DFT results

compound	space group	case	functional	remark	result
copper bismuthate	#139	(100) surface plane, d_slab = 3.9 Å	r2SCAN meta-GGA	-	surface formation energy 0.70 J/m^2
ordered Ba0.5Sr0.5CuSi	#164	(11-20) surface plane, d_slab = 4.1 Å	SG4	doubtful: it includes the strain energy of another functional's geometry	surface formation energy 0.94 J/m^2
Mg1 Mn1 P1	#129	-	DFT-LDA	-	electronic density of states near the Fermi level (within about 0.2 eV) 0.453 states/eV per atom; spin polarization near EF 13.59 %; maximum spin magnetic moment on a single atom 1.957 Bohr magnetons
Cs1 K1 Sn1 Zn1	#11	neutral Sn on the Zn site (Sn(Zn)), 32 atoms/cell	HISS	-	computed largest gap near EF 0.672 eV; computed energy of the lowest unoccupied state relative to the highest occupied state 0.672 eV
F3 Pb1	#225	(001) surface plane, d_slab = 9.0 Å	r2SCAN meta-GGA	-	ionization energy 8.60 eV
Zr5GaSn3	P63/mcm	Al substituting for Sn, 1 in 12	DFT-LDA	-	electronic density of states near the Fermi level (within about 0.4 eV) 0.677 states/eV per atom
ordered Bi2S2.5Se0.5	#12	-	DFT (PBEsol)	-	compression modulus 27 GPa
As2 Ba1 Fe1 Rh1	#119	(100) surface plane, d_slab = 7.9 Å	WC	-	electronic density of states near the Fermi level (within about 0.2 eV) 0.680 states/eV per atom; spin polarization near EF -30.29 %; maximum spin magnetic moment on a single atom 2.033 Bohr magnetons
MgMo4Ir5	P4/mmm	neutral Mg vacancy, 40-atom cell	r2SCAN meta-GGA	-	mean outward relaxation of the nearest neighbours around the defect -0.022 angstrom; largest atomic shift in the host crystal 0.094 angstrom
F3 In2	#12	-	HSE06 hybrid DFT	-	separation of the closest pair of atoms 2.169 angstrom
Cu1 Ga1 Zr1	#44	neutral Cu on the Ga site (Cu(Ga)), 24-atom supercell, referenced to the pure elements	SOGGA	doubtful: it includes the strain energy of another functional's geometry	formation enthalpy 1.47 eV
Ce2 Mg1 Ni2	#127	(100) surface plane, d_slab = 3.7 Å	r2SCAN meta-GGA	-	electron work function 2.34 eV